Calculated properties

## Cd2Pb3S2Se3 [R3m, No. 160]
vdW-DF3-opt1 results
calculated bandgap: 0.6 eV

## TiSiC2 [P-4m2, No. 115], under uniaxial strain of -1.5% in the [110] direction, other dimensions fixed
r2SCAN meta-GGA results
strain energy Es: 2.133 meV atom⁻¹
σ_uniaxial (tensile > 0): -3.725 GPa

## GaNiV [I4mm, No. 107]
r2SCAN+rVV10 results
mean density of states in a window of roughly ±0.2 eV centred on EF: 0.651 states/eV per atom
mean carrier speed at the Fermi energy: 2.901 10⁵ m/s
intraband plasma frequency ωp (isotropic average): 3.970 eV
ħω_p,ab: 3.868 eV
c-axis unscreened plasma energy: 4.166 eV
⟨ρλ⟩ (orientational average): 11.92 10⁻¹⁶ Ω m²

## Au3Pt [C2/m, No. 12], under biaxial strain of +1.2% in the (001) plane
EAM (force field) results
cell volume per atom: 18 Å^3/atom